Simulation summary

W₃Te₂S₄, two-dimensional crystal by PET-OMat-S (machine-learned potential) (remark: doubtful: the cell and its end members may not have kept one structure) → alloy formation energy referenced to the corresponding WTe₂ and WS₂ sheets -0.820 meV/atom